HfZr₄NbN₆ [No. 8] (under biaxial strain of +1.5% in the (001) plane) was studied in r²SCAN, where its volume per atom equals 12 Å^3/atom. In₆SbBi₅ [No. 25] ((001)-plane biaxial strain: +2%, cell clamped out of plane) was studied in GGA-PBE (remark: doubtful), where its density of states within about 0.4 eV of the Fermi energy equals 0.339 states/eV per atom. La₂NiAlO₆ [No. 123] was studied in GGA-PBEsol, where its density ρ equals 7.060 g cm⁻³, its mean NN distance equals 2.037 Å, its unit cell dimension a equals 3.793 Å, its lattice parameter c equals 7.512 Å and its average of the 6 shortest interatomic distances from the Ni site equals 1.888 Å. A 2D form of In₃GaSe₃S (biaxially strained in plane by +2.4%) was studied in GLLB-SC, where its orientationally averaged effective hole mass (harmonic average) equals 2.704 mₑ. GeZr₂O₆ [No. 71] was studied in GGA-PBE, where its electron band mass equals 0.54 mₑ. Within GGA-PBE, GeSe₂ [No. 43] (remark: doubtful) is found to have an orientationally averaged effective hole mass (harmonic average) of 1.788 mₑ. Within vdW-DF2, a 2D form of HfTaTe₄ is found to have an E_vac − E_F of 4.6 eV. Within GGA-PBEsol, MoSnSi [No. 153] (under biaxial strain of -2% in the (0001) plane) is found to have a unit cell dimension a of 4.807 Å, a lattice parameter c of 7.097 Å, a density ρ of 8.514 g cm⁻³, a mean NN distance of 2.715 Å, a d_min(Mo–first shell) of 2.698 Å and a d_max from Mo to its first coordination shell of 2.827 Å. ordered Ta₀.₄Nb₀.₆N [No. 12] (at 8 GPa) was studied in r²SCAN, where its d_max from N to its first coordination shell equals 2.247 Å and its volumetric strain equals -2.337 %. YReFe2Si2 [Cmmm] (on the lattice of YReRu2Si2) was studied in WC, where its density of states within about 0.2 eV of the Fermi energy equals 1.001 states/eV per atom, its spin polarisation near the Fermi level equals -24.79 % and its max. atomic spin moment m_s equals 1.974 Bohr magnetons. Within PW91, RhCo₂Al₆ [No. 123] (at 4 GPa) is found to have a density of states within about 0.2 eV of the Fermi energy of 0.442 states/eV per atom. WMn [No. 65] was studied in vdW-DF-cx, where its total magnetic moment per atom equals 0.6 μ_B/atom. Within SevenNet-0 (machine-learned potential), HgZnSeTe [No. 160] is found to have a softest optical mode frequency at q = 0 (negative if unstable) of 32.32 cm⁻¹. Ru4BiP [P4mm] was studied in WC, where its density of states within about 0.2 eV of the Fermi energy equals 0.965 states/eV per atom. Within GGA-PBEsol, defect chalcopyrite CdAl₂S₄ [No. 82] ((110)-plane biaxial strain: +2%, cell clamped out of plane) is found to have an energy difference ΔE with respect to the unstrained lattice of 4.899 meV atom⁻¹ and a mean in-plane normal stress in the tension-positive convention of 1.857 GPa. Within r²SCAN, Mg7S6Se [Imm2] is found to have a volume per atom of 23 Å^3/atom. Within GGA-PBEsol, Ba₂ZrSnO₆ [No. 123] is found to have a volume per atom of 14 Å^3/atom. Within PW91, ZrGeSi2O8 [C2] (-1.5% biaxial strain in the (100) plane) is found to have an electron band mass of 0.72 mₑ. Within PET-MAD-S 1.6 (machine-learned potential), AuSbS₂ [No. 12] (at 0.5 GPa) is found to have a volume per atom of 21 Å^3/atom. LaYAl2O6 [R32] (+1.6% biaxial strain in the (0001) plane) was studied in HSE06@PBE, where its computed E_g (direct) equals 6.776 eV. Cs₂TlBiBr₆ [No. 225] was studied in HSE06@PBE, where its computed E_g (direct) equals 2.244 eV. A 2D form of TaS₂ (biaxially strained in plane by +1%) was studied in WC, where its density of states within about 0.2 eV of the Fermi energy equals 0.513 states/eV per atom, its energy difference ΔE with respect to the unstrained lattice equals 2.300 meV atom⁻¹ and its mean in-plane stress (σ_xx + σ_yy)/2 (negative in compression) equals 1.187 N/m. Within GGA-PBEsol, LaTiO₂S [No. 123] (remark: without LO-TO splitting) is found to have a highest-frequency Γ mode without LO–TO splitting of 491 cm⁻¹. anti-Ruddlesden-Popper Sr₄Sb₂O was studied in HSE06@PBE, where its computed electronic band gap equals 1.7 eV.